Computed values

Compound & Symmetry & Case & Method & Work function [eV] \\
\hline
tetragonal Fe$_6$PtPdNi$_2$ & P4mm & (110)-oriented surface, t$_{film}$ = 3.7 Å & hybrid DFT (HSE06) & 4.5 \\